TiSi (space group Pnma), stoichiometric composition | PBEsol + transition-state theory with r2SCAN vibrations (remark: the same calculation in r2SCAN missed its lab check on diffusion in compounds; leaves out a mechanism that could be faster; a lower path may exist) | log10 of the mass-transport (not tracer) diffusion coefficient of whole formula units in cm²/s at 100 °C along the c axis -78.4 | log10 of the mass-transport (not tracer) diffusion coefficient of whole formula units in cm²/s at 300 °C along the c axis -50.6 | log10 of the mass-transport (not tracer) diffusion coefficient of whole formula units in cm²/s at 400 °C along the c axis -42.9